DFT-PBEsol gives hexagonal InN2Sc (space group P-6m2) a lattice constant a of 3.723 Å and a c of 4.646 Å.
DFT (LDA) gives a neutral O vacancy (VO) (next to 2 Nb) in 1:2 ordered perovskite barium magnesium niobate (relative to the pure elements, supercell of 30 atoms) (remark: doubtful: it includes the strain energy of another functional's geometry) a formation enthalpy of 6.89 eV.
DFT-PBEsol gives orthorhombic AlCuTi2 (space group Pmmm) a theoretical energy band gap of 0.00 eV.
WC gives the (11-20) surface of Ca2F3Cl (space group R3m) (3.9 Å film) a CBM depth below vacuum of 0.88 eV.
PET-OMAD-S (machine-learned potential) gives a (11-20)-oriented surface of rhombohedral Sc2Y (space group R-3m) (slab thickness = 8.4 Å) a surface energy per unit area of 1.15 J m-2.
DFT-PBEsol predicts that a (111) film of YIn3 (about 11 Å thick, with Pd for the outermost In) has an E_vac − EF of 3.42 eV.
SevenNet-l3i5 (machine-learned potential) predicts that orthorhombic CdMgO4Zn2 (space group Amm2) has a VRH shear modulus G of 27.46 GPa, an E_Hill of 75.68 GPa, a highest Γ-point phonon frequency of the simulation cell of 551.4 cm^-1, a mixing energy relative to MgZnO2 and CdZnO2 in the Cmmm structure of 18.10 meV atom⁻¹, a νH of 0.378 and a longitudinal wave velocity of the polycrystalline aggregate of 5.346 km/s.
DFT-PBE gives a (11-20)-oriented surface of hexagonal BiPd (space group P63/mmc) (slab thickness = 6.5 Å) a surface energy per unit area of 0.72 J m-2.
revTPSS gives an ultrathin sheet of As2Bi3SbSe3Te6 (remark: doubtful: it includes the strain energy of another functional's geometry) a mixing energy relative to isostructural BiSbSeTe2 and BiAsSeTe2 sheets of 7.833 meV atom⁻¹.
PET-OMat-S (machine-learned potential) gives the (001) surface of Ru2Rh (space group Cmcm) (4.3 Å film) a surface energy per unit area of 2.41 J m-2.
rev-vdW-DF2 gives a neutral S vacancy (VS) (site 2 of 4) in rhombohedral GeS4Sb2 (space group R3m) (relative to the pure elements, supercell of 28 atoms) a formation enthalpy of 1.49 eV.
optB88-vdW predicts that a (11-20)-oriented surface of WC-type niobium nitride (space group P-6m2) (slab thickness = 5.9 Å) has a mean density of states in a window of roughly ±0.2 eV centred on EF of 0.647 states/eV per atom.